DFT results

Calculations on CoMn2Sb(1 1 0) (space group F-43m) (6.3-Å-thick slab) with DFT-PBEsol (remark: doubtful) yield a work function of 4.42 eV. Calculations on hexagonal LaBr3(0001) (space group P6_3/m) (15.6-Å-thick slab) with MACE-MPA-0+D3(BJ) (machine-learned potential) yield a surface energy of 0.46 J/m2.